Calculated properties

GGA-PBEsol gives AgAl [P-6m2] an a-axis length of 2.918 Å, a length of lattice vector c of 4.388 Å, a D_calc of 6.921 g/cm^3, an average distance from each atom to its closest neighbor of 2.766 Å and a minimum atomic pair distance r_min of 2.766 Å.

GGA-PBEsol predicts that a neutral vacancy on the C sublattice (V_{C}) in HfZrCN [P3m1] (36-atom cell, from the pure elements) has a defect formation energy of 0.7 eV.

GGA-PBEsol predicts that a (11-20) slab of CrPtTe2 [P-3m1] (6.2 Å film) (remark: doubtful) has a spin polarisation in the vicinity of the Fermi level of -15.73 %.

GGA-PBEsol gives In3GaP4 [P-43m] an atomic volume of 24 Å³ per atom.

GGA-PBEsol gives a (100) slab of Zr2Ga [I4/mcm] (9.9 Å film) a workfunction of 3.2 eV.

PBE+D3(BJ) gives a 2D sheet of indium(II) sulfide [P-6m2] (4 layers) a cleaving energy of 0.3 J/m².

GGA-PBE predicts that the (11-20) surface of Nb2CN [P3m1] (9.9 Å film) has a surface energy σ of 1.4 J/m².

r²SCAN predicts that the (100) surface of NbO2 [C2/m] (18.4 Å film) has a N(E) within ~0.2 eV of EF of 0.312 states/eV per atom.

MACE-MPA-0 (machine-learned potential) gives the (10-10) surface of In6PN5 [P31m] (16.4 Å film) a surface energy σ of 1.1 J/m².

r²SCAN gives O-site Cl (Cl_{O}) (next to 1 Ge and 2 Si) in GeSiO4 [Cmmm] (1 in 16) (remark: doubtful: it includes the strain energy of another functional's geometry) a substitutional energy of 6.7 eV.

HSE predicts that a (001) slab of Mg2ZnO3 [Immm] (9.1 Å film) has an E_vac − E_CBM of 2.7 eV.

SevenNet-0 (machine-learned potential) gives Na3Ag2F5 [Immm] an atomic volume of 14 Å³ per atom.